DFT results

| Formula | Symmetry | System | Functional | Remark | Result |
|---|---|---|---|---|---|
| PdSi (palladium monosilicide) | Pnma, no. 62 | Si on the Pd site (Si_{Pd}) | RPBE + defect scattering theory | not checked against measurements | direction-averaged residual resistivity per atomic percent in the dilute limit 33.8 μΩ cm per at.% |
| IrAl | Pm-3m | Cu on Al's site | r2SCAN + defect scattering theory | not checked against measurements; may not be converged with the cell's size; spin-orbit coupling would change it | specific residual resistivity (dilute limit) 7.85 μΩ cm per at.% |
| NiAl (nickel monoaluminide) | Pm3̄m, no. 221 | Hf replacing Al (Hf_{Al}) | LAK + defect scattering theory | not checked against measurements | specific residual resistivity (dilute limit) 5.98 μΩ cm per at.% |
| Ru (ruthenium) | P6₃/mmc, no. 194 | substitutional Re impurity (Re_{Ru}) | RPBE + defect scattering theory | - | direction-averaged residual resistivity per atomic percent in the dilute limit 0.681 μΩ cm per at.% |
| Ta (tantalum) | Im3̄m, no. 229 | substitutional Cr impurity (Cr_{Ta}) | r2SCAN + defect scattering theory | it's magnetic in only some functionals | specific residual resistivity (dilute limit) 1.90 μΩ cm per at.% |
| Ir | Fm-3m | substitutional chlorine dopant | PBEsol + defect scattering theory | - | specific residual resistivity (dilute limit) 5.13 μΩ cm per at.% |
| CoSi₂ (cobalt disilicide) | Fm3̄m, no. 225 | Pd replacing Co (Pd_{Co}) | r2SCAN + defect scattering theory | not checked against measurements | specific residual resistivity (dilute limit) 4.22 μΩ cm per at.% |
| CaAl₄ | I4/mmm, no. 139 | Ca vacancy (V_{Ca}) | PBEsol + defect scattering theory | not checked against measurements | direction-averaged residual resistivity per atomic percent in the dilute limit 5.07 μΩ cm per at.% |